Calculated properties

KLiMnI4 (I-4) by r2SCAN+U+rVV10 shifted to the HSE06 gap -> static index of refraction (electronic only) 1.86, high-frequency dielectric constant ε_∞ 3.45, 589 nm refractive index 1.91, static electronic birefringence 0.096, birefringence at 589 nm 0.109, Abbe value 22